Simulation summary

* InAlPSb in R3m, no. 160, +2.4% [1-100] uniaxial strain, lateral dimensions fixed: PBEsol0 calculated energy band gap 0.6 eV